At the hybrid DFT (HSE06) level, a Va_Si center in β-silicon nitride (charge -1, spin 1/2, about C1 symmetry, nucleus: N with 2 Si at 1.69 Å, with the most spin) shows an a_iso(¹⁴N) of 33.0 MHz, a ¹⁴N anisotropic hyperfine constant b (A∥ = a + 2b) of 36.9 MHz, a CQ(¹⁴N) of 5.43 MHz, an EFG asymmetry parameter η of 0.60, a N↑ − N↓ in the atom's Voronoi cell of 0.797 electrons and a Ns↑ − Ns↓ in the atom's PAW sphere of 0.022 electrons.